Simulation summary

* CH2N(CH2)NH2* → CH2NCH2* + NH2* on Cu(111): r²SCAN+rVV10//rev-vdW-DF2 (remark: not checked against measurements) ΔE_rxn (species adsorbed separately) -1.02 eV
* amorphous Si4O5N2, reaction Si-O + H2O → Si-OH + H-O of one molecule with one Si-O bond, mean over 3 typical bonds: PBE0-D3(BJ) on r²SCAN+rVV10 geometries (remark: the same calculation in r2SCAN+rVV10 missed its lab check on reaction energies; a learned potential made the glass; at some sites the attacked bond doesn't fully break) ΔE_rxn (vs. free molecule + empty glass, negative = favourable) 0.99 eV
* Cu2O(100) with 5.6 bridging OH/nm² (model of native copper oxide), reaction AlMe3 → AlMe2* + Me* (AlMe3 = trimethylaluminium), 1.43 nm² supercell: r²SCAN+rVV10 (remark: not checked against measurements) reaction energy from the separated reactants to the adsorbed products, with the surface annealed -1.03 eV
* hydroxylated (-111) surface of monoclinic ZrO2, with 4.5 bridging OH groups per nm², reaction O-H* + MoCl5 → O-MoCl4* + HCl at a full inhibitor layer of (dimethylamino)trimethylsilane (bound by SiMe3(NMe2) + H* → SiC3H9* + C2H7N; 3.0 per nm²), 1.33 nm² supercell: optB88-vdW//r²SCAN+rVV10 (remark: not checked against measurements; a surface atom is drawn up, over an unknown barrier; other bonds change too) energy of the separated products relative to the separated reactants -0.30 eV